Computed values

Formula; Symmetry; System; Method; Remark; Result
low-cristobalite SiO2 (101) facet carrying trimethylsilyloxy groups at 2.4/nm² and OH at 2.4/nm²; -; reacted BCl3 (split into CH3BCl2 (with CH3 from the slab, with no bond to the surface) and Cl (on Si)), θ = 0.61 nm⁻²; r²SCAN on r²SCAN+rVV10 geometries; "one of several forms of this termination; other products may be lower"; ΔE_vac (adsorbate-covered minus adsorbate-free surface) 0.40 eV
ZnInGaO4; R3m; Sn on In's site, ordered model, charge +1, no free-carrier scattering, 1e20 defects/cm³; PBEsol (partly with r²SCAN force constants) + T-matrix and Boltzmann transport; "the same calculation in r2SCAN missed its lab check on dopants that give free carriers; the defect's scattering is probably a little low; the real, disordered material conducts heat much less well"; "average defect scattering rate of 0.5 THz phonons from the force-constant difference alone 0.0035 ns⁻¹; average defect scattering rate of 1 THz phonons from the force-constant difference alone 0.046 ns⁻¹; average defect scattering rate of 1.5 THz phonons from the force-constant difference alone 0.19 ns⁻¹; average defect scattering rate of 2 THz phonons from the force-constant difference alone 0.55 ns⁻¹; average defect scattering rate of 3 THz phonons from the force-constant difference alone 17 ns⁻¹; average defect scattering rate of 4 THz phonons from the force-constant difference alone 15 ns⁻¹"
BCl3/m-HfO2(-111), hydroxylated (terminal OH: 2.3 nm⁻², bridging OH: 2.3 nm⁻², H2O: 2.3 nm⁻²); -; non-dissociative adsorption, θ = 0.76 nm⁻²; ωB97M-V//r²SCAN+rVV10; "not checked against measurements; partly dissociated, with a bond stretched by over 18%; a bond of the surface opens"; ΔE_ads (negative means binding) -2.18 eV